DFT results

a learned potential, on a structure that the potential relaxed and DFT didn't gives NaLu<sub>5</sub>Sc<sub>5</sub>PO<sub>18</sub> (space group Pmc2<sub>1</sub>, No. 26) a V<sub>MLIP</sub> (MLIP-relaxed geometry, not DFT-relaxed) of 12.47 Å^3/atom, a ΔE<sub>f</sub> with both energy and relaxation from an ML potential instead of DFT of -3.604 eV per atom and a ML-potential decomposition energy (negative if stable, structure relaxed by the potential and not by DFT) of 176 meV per atom.

a learned potential, on a structure that the potential relaxed and DFT didn't gives Ni<sub>2</sub>CoSi (space group P4/mmm, No. 123) a V<sub>MLIP</sub> (MLIP-relaxed geometry, not DFT-relaxed) of 10.50 Å^3/atom, a ΔE<sub>f</sub> with both energy and relaxation from an ML potential instead of DFT of -0.371 eV per atom and a ML-potential decomposition energy (negative if stable, structure relaxed by the potential and not by DFT) of 42 meV per atom.

a learned potential, on a structure that the potential relaxed and DFT didn't predicts that Sr<sub>3</sub>Cd<sub>3</sub>Si<sub>4</sub>O<sub>14</sub> (space group Cm, No. 8) has a V<sub>MLIP</sub> (MLIP-relaxed geometry, not DFT-relaxed) of 14.36 Å^3/atom, a ΔE<sub>f</sub> with both energy and relaxation from an ML potential instead of DFT of -2.844 eV per atom and a ML-potential decomposition energy (negative if stable, structure relaxed by the potential and not by DFT) of 34 meV per atom.

a learned potential, on a structure that the potential relaxed and DFT didn't predicts that Ta<sub>4</sub>GaSn<sub>2</sub>C<sub>2</sub> (space group P6<sub>3</sub>/mmc, No. 194) has a V<sub>MLIP</sub> (MLIP-relaxed geometry, not DFT-relaxed) of 16.44 Å^3/atom, a ΔE<sub>f</sub> with both energy and relaxation from an ML potential instead of DFT of -0.439 eV per atom and a ML-potential decomposition energy (negative if stable, structure relaxed by the potential and not by DFT) of 78 meV per atom.